| compound | symmetry | system | functional | Seebeck coefficient at room temperature and a carrier concentration of 1e+18 cm⁻³ [μV/K] | Seebeck coefficient at room temperature and a carrier concentration of 1e+19 cm⁻³ [μV/K] | Seebeck coefficient at room temperature and a carrier concentration of 1e+20 cm⁻³ [μV/K] | Seebeck coefficient at room temperature and a carrier concentration of 1e+21 cm⁻³ [μV/K] |
|---|---|---|---|---|---|---|---|
| BaBiO2I | Cmcm, orthorhombic | electrons in the conduction band | r2SCAN with spin–orbit coupling | -601 | -403 | -208 | -57 |